DFT results

r2SCAN+rVV10 run on monoclinic Cr2Ge3O12 (space group P21/c) finished: mass density = 5.21 g/cm³, energy above the lowest-energy combination of other phases = 106 meV per atom, crystal binding energy relative to isolated atoms = 4.87 eV atom⁻¹
PBEsol run on (101) orthorhombic NbW2B surface (space group Cmcm) finished: workfunction = 4.70 eV
r2SCAN+rVV10 run on monoclinic CoHf2Te2 (space group C2/m) finished: shear modulus = 12 GPa, E-modulus = 33 GPa
r2SCAN+rVV10 run on monoclinic CsHf12In3Bi3 (space group C2/m) finished: formation energy per atom = -0.25 eV atom⁻¹
r²SCAN run on orthorhombic HfFe6Ga6 (space group Immm) finished: total magnetic moment per atom = 1.07 μB/atom
r²SCAN run on Pd4AsS7 (space group P1) finished: mass density = 5.35 g/cm³, energy above the lowest-energy combination of other phases = 43 meV per atom, crystal binding energy relative to isolated atoms = 3.65 eV atom⁻¹, electronic density of states at the Fermi level N(EF) = 0.20 per eV per atom
r²SCAN run on orthorhombic FeNiAs2 (space group Pmma) finished: maximum atomic magnetic moment μ_max = 2.38 μB, μ_0M_s = 0.00 T, abs((N_↑ − N_↓)/(N_↑ + N_↓)) at EF = 0.00 %, ferromagnetic stabilization energy relative to the lowest competing magnetic order = -24 meV per magnetic atom
r²SCAN run on Ta2MnCo3 (space group R-3m), (10-17) surface finished: surface energy σ = 2.78 J/m^2
r2SCAN+rVV10 run on tetragonal CsHg4 (space group I4/mmm) finished: mass density = 9.75 g/cm³, energy above the lowest-energy combination of other phases = 10 meV per atom, crystal binding energy relative to isolated atoms = 0.98 eV atom⁻¹, electronic density of states at the Fermi level N(EF) = 0.45 per eV per atom
r2SCAN+rVV10 run on tetragonal BeSe (space group P42/mnm) finished: mass density = 4.09 g/cm³, crystal binding energy relative to isolated atoms = 4.17 eV atom⁻¹ [expt.: BeSe (F-43m): cohesive energy 725 kJ/mol (heats of formation); BeSe (sphalerite, F-43m): density 4.315 g/cm³]
r²SCAN run on TbIr2Si2 (space group P4/nmm), (111) surface finished: workfunction = 4.47 eV
r2SCAN+rVV10 run on cubic CuAlI4 (space group P-43n) finished: total magnetic moment per atom = 0.00 μB/atom
r²SCAN run on triclinic KTl3Cr2V2Cl10F2 (space group P1) finished: mass density = 4.27 g/cm³, energy above the lowest-energy combination of other phases = 28 meV per atom, crystal binding energy relative to isolated atoms = 3.62 eV atom⁻¹
r²SCAN run on hexagonal ScAlHf2N2 (space group P63/mmc) finished: total magnetic moment per atom = 0.00 μB/atom
DD-r2SCANH with spin-orbit coupling run on Mg3ZnO4 (space group I4/mmm) finished: minimum direct energy gap less the fundamental gap with the dielectric-dependent hybrid DD-r²SCANH = 1.06 eV
r²SCAN run on (001) anti-Ruddlesden-Popper Sr4Sb2O surface finished: E_vac − E_VBM = 3.46 eV